We ran DFT (r2SCAN) on neutral Vac_La (site 2 of 5) in La14YAl (P4/mmm, No. 123) (supercell size: 32 atoms) and found that its mean outward shift of the defect site's first shell of neighbours is -0.035 Å and its largest shift of a host atom is 0.144 Å.